Formula	Symmetry	System	Theory	Remark	Result
monoclinic hafnium(IV) oxide	#14	complex of substitutional Ti on the Hf site and interstitial H (Ti_Hf–H_i), net charge +1 e	r²SCAN	such values missed their lab check	O 1s XPS binding energy shift from the pristine host (initial-state approximation, one atom 1.2 Å away from the defect center) 1.68 eV; O 1s binding energy shift from the defect-free crystal in the initial-state approximation, for one atom 1.9 Å from the defect centre (lower value of 2 site types at this distance) 0.13 eV; initial-state chemical shift of the oxygen 1s binding energy, referenced to the perfect lattice, for the atom with the higher value of 2 distinct kinds lying 1.9 Å from the centre of the defect 0.23 eV; O 1s XPS binding energy shift from the pristine host (initial-state approximation, one atom 2.2 Å away from the defect center) 0.33 eV; O 1s XPS binding energy shift from the pristine host (initial-state approximation, one atom 2.5 Å away from the defect center) 0.77 eV; O 1s XPS binding energy shift from the pristine host (initial-state approximation, one atom 2.8 Å away from the defect center) 0.48 eV
HfZrO4	Pc	interstitial H next to interstitial O, polar orthorhombic phase, Hf and Zr in alternate (001) planes, charge -1, on the O site with 2 Hf at 2.04 to 2.14 Å and 1 Zr at 2.17 Å	r²SCAN	such values missed their lab check	O 1s XPS binding energy shift from the pristine host (initial-state approximation, one atom 3.5 Å away from the defect center) -0.15 eV; O 1s XPS binding energy shift from the pristine host (initial-state approximation, one atom 3.6 Å away from the defect center) -0.16 eV; O 1s XPS binding energy shift from the pristine host (initial-state approximation, one atom 3.7 Å away from the defect center) -0.20 eV; O 1s XPS binding energy shift from the pristine host (initial-state approximation, one atom 3.9 Å away from the defect center) -0.32 eV; O 1s XPS binding energy shift from the pristine host (initial-state approximation, one atom 4.4 Å away from the defect center) -0.30 eV; O 1s XPS binding energy shift from the pristine host (initial-state approximation, one atom 4.7 Å away from the defect center) -0.29 eV
InGaZnO4	P2/m	Al on Zn's site next to a vacancy of In, Ga and Zn ordered in rows, charge -2, on the In site with 6 O at 2.15 to 2.21 Å	r²SCAN	such values missed their lab check	O 1s XPS binding energy shift from the pristine host (initial-state approximation, one atom 3.9 Å away from the defect center) -0.15 eV; O 1s XPS binding energy shift from the pristine host (initial-state approximation, one atom 4.0 Å away from the defect center) -1.72 eV
alpha-quartz SiO2	P3221	Zr on Si's site next to a vacancy of Si, charge 0	r²SCAN	such values missed their lab check	O 1s XPS binding energy shift from the pristine host (initial-state approximation, one atom 3.8 Å away from the defect center) 0.33 eV; O 1s XPS binding energy shift from the pristine host (initial-state approximation, one atom 3.9 Å away from the defect center) 0.16 eV; Si 2p XPS binding energy shift from the pristine host (initial-state approximation, one atom 4.0 Å away from the defect center) -0.35 eV